First-principles data

According to DFT (PBEsol), Cd1 O4 Sn2 Zn1 (P4/mmm) has an electronic DOS in a window of about ±0.4 eV centered on the Fermi energy of 0.181 states/eV per atom, an arithmetic mean of the Voigt and Reuss shear moduli of 35.46 GPa, a Young's modulus (Voigt–Reuss–Hill average) of 97.22 GPa, a single-crystal elastic constant C11 of 180.7 GPa, a single-crystal elastic constant C12 of 96.14 GPa and a single-crystal elastic constant C13 of 96.07 GPa.

According to optB88-vdW, the (110) surface of WMo2 (I4/mmm) (4.4 Å film) has a calculated band gap of 0.00 eV.